Computed values

amorphous InGaZnO4 of low density (4.75 g/cm³), O atom (of a hydroxyl; neighbours Zn at 2.05 Å (which has 5 O), In at 2.21 Å (5 O), In at 2.37 Å (6 O); H at 0.981 Å; 0.98 Å from the defect) at interstitial H (charge +1; as a hydroxyl; nearest metals In at 2.6 Å, In at 2.6 Å, Zn at 2.8 Å, In at 2.8 Å and Zn at 3.0 Å)
functional: HSE06 on r2SCAN geometries
remark: such values missed their lab check; a learned potential made the glass
quadrupole coupling C_Q of ¹⁷O: -6.36 MHz
field-gradient asymmetry η: 0.65